Calculations on ThCoAl4 [Cmcm, No. 63] with PET-OMat-S (machine-learned potential) yield a shear modulus (Hill average) of 61.70 GPa, a Young's modulus (Hill average) of 153.4 GPa, a Poisson's ratio (Hill average) of 0.243, a longitudinal speed of sound in a polycrystal of 5.462 km/s, a transverse speed of sound in a polycrystal of 3.181 km/s and an elastic Debye temperature of 400.1 K. With optB86b-vdW, we obtain for C [Fd-3m] a shear modulus (Hill average) of 514.9 GPa, a Young's modulus (Hill average) of 1108 GPa, an elastic constant C11 of 1046 GPa, an elastic constant C12 of 130.9 GPa and an elastic constant C44 of 557.2 GPa. When C (Fd-3m) is measured, the shear modulus is 535 GPa (diamond, isotropic average), the Young's modulus is 1141 GPa (diamond, indenter tip), the C11 is 1076 GPa (diamond, 300 K), the C12 is 125 GPa (diamond, 300 K) and the C44 is 576 GPa (cubic, single crystal). With MACE-MPA-0 (machine-learned potential), we obtain for CeCo2GeSi [I4mm, No. 107] a shear modulus (Hill average) of 65.68 GPa, a Young's modulus (Hill average) of 166.6 GPa, an elastic constant C11 of 194.4 GPa, an elastic constant C12 of 70.44 GPa, an elastic constant C13 of 91.01 GPa and an elastic constant C33 of 183.4 GPa. With PET-OMAD-S (machine-learned potential), we obtain for Mo2NbCN2 [P3m1, No. 156] a shear modulus (Hill average) of 168.2 GPa, a Young's modulus (Hill average) of 428.6 GPa, an elastic constant C11 of 518.4 GPa, an elastic constant C12 of 193.2 GPa, an elastic constant C13 of 198.5 GPa and an elastic constant C33 of 648.3 GPa. With MACE-MPA-0 (machine-learned potential), we obtain for InAu2PbSn2 [R3m, No. 160] a shear modulus (Hill average) of 13.48 GPa, a Young's modulus (Hill average) of 37.45 GPa, an elastic constant C11 of 75.08 GPa, an elastic constant C12 of 45.32 GPa, an elastic constant C13 of 50.29 GPa and an elastic constant C33 of 64.93 GPa. Calculations on HfZrSSe3 [P3m1, No. 156] with PBE+D3(BJ) yield a shear modulus (Hill average) of 26.96 GPa, a Young's modulus (Hill average) of 65.19 GPa, an elastic constant C11 of 120.9 GPa, an elastic constant C12 of 23.96 GPa and an elastic constant C13 of 9.47 GPa. With PET-OMat-S (machine-learned potential), we obtain for Al5PAs2Sb2 [R3m, No. 160] a shear modulus (Hill average) of 33.97 GPa, a Young's modulus (Hill average) of 85.68 GPa, an elastic constant C11 of 107.0 GPa, an elastic constant C12 of 35.02 GPa, an elastic constant C13 of 32.59 GPa and an elastic constant C33 of 124.0 GPa. Calculations on marcasite-type ruthenium diarsenide [Pnnm, No. 58] with GGA-PBEsol yield a shear modulus (Hill average) of 114.9 GPa, a Young's modulus (Hill average) of 281.3 GPa, a Poisson's ratio (Hill average) of 0.224, a longitudinal speed of sound in a polycrystal of 6.208 km/s and a transverse speed of sound in a polycrystal of 3.703 km/s. With PET-OMAD-S (machine-learned potential), we obtain for PtAg [P4/mmm, No. 123] a shear modulus (Hill average) of 57.08 GPa, a Young's modulus (Hill average) of 155.0 GPa, an elastic constant C11 of 323.8 GPa, an elastic constant C12 of 94.15 GPa, an elastic constant C13 of 146.4 GPa and an elastic constant C33 of 220.5 GPa. Calculations on MgPbO3 [R3c, No. 161] with GGA-PBE yield a shear modulus (Hill average) of 64.57 GPa, a Young's modulus (Hill average) of 163.8 GPa, an elastic constant C11 of 220.6 GPa, an elastic constant C12 of 90.56 GPa and an elastic constant C13 of 67.35 GPa. Calculations on CdI2-type magnesium chloride with DFT-LDA yield a shear modulus (Hill average) of 15.38 GPa, a Young's modulus (Hill average) of 38.84 GPa and a Poisson's ratio (Hill average) of 0.263. With DFT-LDA, we obtain for RbCaCl3 [Pm-3m] a shear modulus (Hill average) of 15.29 GPa, a Young's modulus (Hill average) of 39.67 GPa, an elastic constant C11 of 76.49 GPa, an elastic constant C12 of 10.55 GPa and an elastic constant C44 of 8.62 GPa. Calculations on MnFeNi2 [C2/m, No. 12] with MACE-MPA-0 (machine-learned potential) (remark: not the ground state) yield a shear modulus (Hill average) of 84.59 GPa, a Young's modulus (Hill average) of 212.2 GPa, a Poisson's ratio (Hill average) of 0.255, a longitudinal speed of sound in a polycrystal of 5.570 km/s, a transverse speed of sound in a polycrystal of 3.196 km/s and an elastic Debye temperature of 469.1 K. With MACE-MPA-0 (machine-learned potential), we obtain for Cd5SeTe4 [R3m, No. 160] a shear modulus (Hill average) of 11.97 GPa, a Young's modulus (Hill average) of 32.14 GPa, an elastic constant C11 of 54.16 GPa, an elastic constant C12 of 25.77 GPa, an elastic constant C13 of 21.83 GPa and an elastic constant C33 of 59.54 GPa. With PET-OMat-S (machine-learned potential), we obtain for GdPt5 [P6/mmm, No. 191] a shear modulus (Hill average) of 76.93 GPa, a Young's modulus (Hill average) of 202.0 GPa, an elastic constant C11 of 265.2 GPa, an elastic constant C12 of 130.5 GPa, an elastic constant C13 of 120.4 GPa and an elastic constant C33 of 354.0 GPa. With GGA-PBE, we obtain for MgZnO2 [I-42d, No. 122] a shear modulus (Hill average) of 43.37 GPa, a Young's modulus (Hill average) of 116.3 GPa, an elastic constant C11 of 147.2 GPa, an elastic constant C12 of 108.3 GPa and an elastic constant C13 of 108.5 GPa. Calculations on Ga4Te2SeS [P3m1, No. 156] with DFT-LDA yield a shear modulus (Hill average) of 16.86 GPa, a Young's modulus (Hill average) of 42.91 GPa, an elastic constant C11 of 88.15 GPa, an elastic constant C12 of 26.65 GPa and an elastic constant C13 of 15.45 GPa. Calculations on half-Heusler HfCoBi [F-43m, No. 216] with MACE-MPA-0 (machine-learned potential) yield a shear modulus (Hill average) of 65.88 GPa, a Young's modulus (Hill average) of 170.7 GPa, an elastic constant C11 of 246.3 GPa, an elastic constant C12 of 85.60 GPa, an elastic constant C44 of 57.67 GPa and a Poisson's ratio (Hill average) of 0.296. With SevenNet-0 (machine-learned potential), we obtain for Ba2ZrNbO6 [P4/mmm, No. 123] a shear modulus (Hill average) of 73.15 GPa, a Young's modulus (Hill average) of 188.7 GPa, an elastic constant C11 of 243.6 GPa, an elastic constant C12 of 117.7 GPa, an elastic constant C13 of 87.33 GPa and an elastic constant C33 of 272.8 GPa. With SevenNet-0 (machine-learned potential), we obtain for Ca3CdCu2O6 [P2/m] a shear modulus (Hill average) of 46.48 GPa and a Young's modulus (Hill average) of 121.6 GPa. With GGA-PBEsol, we obtain for cubic strontium zirconate [Pm-3m, No. 221] a shear modulus (Hill average) of 94.56 GPa, a Young's modulus (Hill average) of 238.1 GPa, an elastic constant C11 of 343.9 GPa, an elastic constant C12 of 75.26 GPa and an elastic constant C44 of 74.54 GPa. When SrZrO3 (perovskite, Pnma) is measured, the Young's modulus is 170 GPa. With MACE-MPA-0 (machine-learned potential), we obtain for Sc2LuAlO6 [R3] a shear modulus (Hill average) of 86.14 GPa, a Young's modulus (Hill average) of 221.2 GPa, an elastic constant C11 of 316.4 GPa, an elastic constant C12 of 144.9 GPa, an elastic constant C13 of 99.67 GPa and an elastic constant C33 of 240.9 GPa. With GFN1-xTB (tight binding), we obtain for Ga5AlSbAs5 [Pm, No. 6] a shear modulus (Hill average) of 26.68 GPa, a Young's modulus (Hill average) of 69.39 GPa, a Poisson's ratio (Hill average) of 0.301, a Vickers hardness (empirical estimate) of 4.028 GPa, a longitudinal speed of sound in a polycrystal of 4.352 km/s and a transverse speed of sound in a polycrystal of 2.324 km/s. Calculations on CdHg4S5 [I-4m2, No. 119] with Stillinger-Weber (force field) yield a shear modulus (Hill average) of 27.25 GPa, a Young's modulus (Hill average) of 71.99 GPa, an elastic constant C11 of 106.4 GPa, an elastic constant C12 of 40.91 GPa, an elastic constant C13 of 53.16 GPa and an elastic constant C33 of 95.53 GPa.